* In-Zn-O in the amorphous phase (In:Zn at. ratio 5:1), O atom (bonded to 2 In and 2 Zn; 3.92 Å from the defect) at an O vacancy (charge +2; the missing O was bonded to 4 In; nearest metals In at 1.8 Å, In at 2.4 Å, In at 2.9 Å, In at 3.0 Å and Zn at 3.2 Å): HSE06 on r2SCAN geometries (remark: such values missed their lab check; a learned potential made the glass) ¹⁷O NMR quadrupolar coupling parameter C_Q 2.83 MHz
* In-Ga-O in the amorphous phase (In:Ga at. ratio 3:1), O atom (bonded to 3 In and 1 Ga at 1.98 to 2.48 Å), no defects, quench #7: r²SCAN (remark: such values missed their lab check; a learned potential made the glass) ¹⁷O NMR quadrupolar coupling parameter C_Q -4.21 MHz, electric field gradient asymmetry parameter 0.54
* In-Ga-O in the amorphous phase (In:Ga at. ratio 1:5), O atom (of a hydroxyl; neighbours Ga at 2.00 Å (which has 5 O), In at 2.17 Å (6 O), In at 2.43 Å (5 O); H at 0.981 Å; 0.98 Å from the defect) at an O vacancy holding two H (charge +2; as one H on metal and a hydroxyl; the missing O was bonded to 3 Ga; nearest metals Ga at 1.9 Å, Ga at 2.2 Å, Ga at 2.3 Å, In at 3.5 Å and Ga at 3.7 Å): r²SCAN (remark: such values missed their lab check; a learned potential made the glass) ¹⁷O NMR quadrupolar coupling parameter C_Q 5.20 MHz, electric field gradient asymmetry parameter 0.75
* In-Ga-O in the amorphous phase (In:Ga at. ratio 1:1), O atom (bonded to 3 In and 1 Ga; 3.52 Å from the defect) at an O vacancy holding one H (charge -1; as H on metal; the missing O was bonded to 2 In and 2 Ga; nearest metals Ga at 1.9 Å, In at 2.1 Å, In at 2.2 Å, Ga at 2.3 Å and Ga at 3.6 Å): HSE06 on r2SCAN geometries (remark: such values missed their lab check; a learned potential made the glass; metals trap two of the electrons, and in HSE06 such forms are almost never as stable as charge +1) ¹⁷O NMR quadrupolar coupling parameter C_Q -3.46 MHz